crystal  symmetry  case  theory  remark  result  lab value
face-centered cubic gold  -  -  WC  -  density of states within about 0.2 eV of the Fermi level 0.279 states/eV per atom; mean Fermi velocity 13.67 10⁵ m/s; shear modulus (Hill average) 26.20 GPa; Young's modulus (Hill average) 74.69 GPa; elastic constant C11 180.8 GPa; elastic constant C12 159.6 GPa  shear modulus = 27 GPa (polycrystal, pure, annealed), Young's modulus = 81 GPa (fcc, 293 K), C11 = 186 GPa (fcc), C12 = 157 GPa (fcc, single crystal, 298 K)
hexagonal zirconium nitride (ZrN)  P6₃/mmc  -  r2SCAN  -  density of states within about 0.2 eV of the Fermi level 0.307 states/eV per atom; mean Fermi velocity 6.252 10⁵ m/s  -
trigonal WTaS₂Se₂  P3m1  -  LDA  -  density of states within about 0.2 eV of the Fermi level 0.436 states/eV per atom  -
hexagonal zirconium monosilicide (ZrSi)  P6₃/mmc  -  PBE  doubtful: the k-mesh, or the interpolation on it, may be too coarse  density of states within about 0.2 eV of the Fermi level 0.365 states/eV per atom; mean Fermi velocity 4.053 10⁵ m/s  -
monoclinic CoFeB₂  P2₁/m  ε_biax = -1% in the (100) plane  PBEsol  -  density of states within about 0.2 eV of the Fermi level 0.653 states/eV per atom; spin polarisation near the Fermi level -68.26 %; largest spin moment on one atom 0.971 μB; energy relative to the unstrained cell 2.410 meV/atom; mean in-plane stress, positive in tension -5.178 GPa  -
tetragonal VSr₂SbO₆  P4/mmm  -  LAK  -  density of states within about 0.2 eV of the Fermi level 0.111 states/eV per atom; spin polarisation near the Fermi level 100 %; largest spin moment on one atom 1.879 μB  -
hexagonal Pd₅Ba  P6/mmm  -  PBE  -  density of states within about 0.2 eV of the Fermi level 0.992 states/eV per atom  -
tetragonal Ru₂MoTi  P4/mmm  under uniaxial strain of +3% in the [001] direction  PBE  -  density of states within about 0.2 eV of the Fermi level 0.769 states/eV per atom; mean Fermi velocity 4.472 10⁵ m/s; uniaxial stress, positive in tension 5.438 GPa  -
hexagonal CuTiSb  P6₃/mmc  -  PBE  -  density of states within about 0.2 eV of the Fermi level 1.183 states/eV per atom  -
Pt2Ru2GeSi3  Pm  +3% biaxial strain in the (001) plane  revPBE  doubtful  density of states within about 0.2 eV of the Fermi level 0.193 states/eV per atom  -
trigonal InBNSb  P3m1  ε_biax = +1.2% in the (0001) plane  r²SCAN+SOC  -  density of states within about 0.2 eV of the Fermi level 0.112 states/eV per atom  -
B2 GaCo  -  -  PBEsol  -  density of states within about 0.2 eV of the Fermi level 0.697 states/eV per atom; mean Fermi velocity 2.532 10⁵ m/s; shear modulus (Hill average) 75.30 GPa; Young's modulus (Hill average) 201.0 GPa; elastic constant C11 249.9 GPa; elastic constant C12 178.3 GPa  -
fcc palladium  -  under 2.5 GPa  revPBE  -  density of states within about 0.2 eV of the Fermi level 2.086 states/eV per atom; mean Fermi velocity 2.969 10⁵ m/s  -
CdI2-type platinum diselenide  -  ε_biax = -3% in the (0001) plane  rev-vdW-DF2  -  density of states within about 0.2 eV of the Fermi level 0.131 states/eV per atom; energy relative to the unstrained cell 19.73 meV/atom; mean in-plane stress, positive in tension -4.824 GPa  -
tantalum disulfide (TaS₂)  -  two-dimensional structure  PBE  -  density of states within about 0.2 eV of the Fermi level 0.762 states/eV per atom; mean in-plane Young's modulus of the sheet 103.0 N/m  -
Fe4Co3Pt  P4/mmm  -  PBEsol  -  density of states within about 0.2 eV of the Fermi level 0.709 states/eV per atom; spin polarisation near the Fermi level -54.09 %; largest spin moment on one atom 2.789 μB  -
orthorhombic SnIn  Cmme  ε_biax = -1.5% in the (100) plane  r2SCAN  -  density of states within about 0.2 eV of the Fermi level 0.470 states/eV per atom; mean Fermi velocity 10.63 10⁵ m/s  -
hexagonal tungsten disilicide (WSi₂)  P6/mmm  -  PW91  -  density of states within about 0.2 eV of the Fermi level 0.432 states/eV per atom; mean Fermi velocity 7.858 10⁵ m/s  -
delta-titanium nitride  -  -  LDA (VWN)  -  density of states within about 0.2 eV of the Fermi level 0.406 states/eV per atom; mean Fermi velocity 7.248 10⁵ m/s  -
cubic Nb₃HfN₄  Pm3̄m  -  PBEsol  -  density of states within about 0.2 eV of the Fermi level 0.434 states/eV per atom  -
rhombohedral IrRuSi₄  R3̄m  same cell size and shape as RuCoSi₄  vdW-DF-cx  -  density of states within about 0.2 eV of the Fermi level 0.380 states/eV per atom  -
hexagonal CrYGe₃  P6₃/mmc  -  PBEsol  -  density of states within about 0.2 eV of the Fermi level 0.355 states/eV per atom; spin polarisation near the Fermi level -49.33 %; largest spin moment on one atom 1.445 μB  -
trigonal TaWTiC₃  P3m1  ε_biax = -1% in the (0001) plane  r2SCAN  -  density of states within about 0.2 eV of the Fermi level 0.328 states/eV per atom  -
cubic Pd₃Mg₃As₄  P4̄3m  -  LDA  -  density of states within about 0.2 eV of the Fermi level 0.539 states/eV per atom  -
orthorhombic TaTiSi₂  Immm  ε_biax = +3% in the (010) plane  LDA  -  density of states within about 0.2 eV of the Fermi level 0.592 states/eV per atom; mean Fermi velocity 5.149 10⁵ m/s  -
rhombohedral Hf₂BO  R3̄m  same cell size and shape as Hf₂CO  TPSS  -  density of states within about 0.2 eV of the Fermi level 0.290 states/eV per atom; mean Fermi velocity 6.780 10⁵ m/s  -
trigonal Ge₂SbGaTe₅  P3m1  under 2 GPa  rev-vdW-DF2  -  density of states within about 0.2 eV of the Fermi level 0.289 states/eV per atom  -
MnNiP  P-62m  +2.4% biaxial strain in the (10-10) plane, other dimensions held  PBEsol  -  density of states within about 0.2 eV of the Fermi level 0.638 states/eV per atom; spin polarisation near the Fermi level -54.26 %; largest spin moment on one atom 2.424 μB; mean in-plane stress, positive in tension 9.485 GPa  -
triclinic CuAl  P1̄  under uniaxial strain of +1% in the [001] direction  r2SCAN  -  density of states within about 0.2 eV of the Fermi level 0.204 states/eV per atom; energy relative to the unstrained cell 0.894 meV/atom; uniaxial stress, positive in tension 2.066 GPa  -
orthorhombic Ni₃Pd₃CoMn  Pmm2  -  PBE  -  density of states within about 0.2 eV of the Fermi level 1.102 states/eV per atom; spin polarisation near the Fermi level -70.34 %; largest spin moment on one atom 3.721 μB  -
orthorhombic ordered Mg₀.₂₅Hg₀.₅Zn₀.₂₅O  Pmmm  under 8 GPa  r2SCAN  -  density of states within about 0.2 eV of the Fermi level 0.120 states/eV per atom  -
TaWMo2As4  Pmm2  on the lattice of TaWMo2P4  r²SCAN+rVV10  -  density of states within about 0.2 eV of the Fermi level 0.418 states/eV per atom  -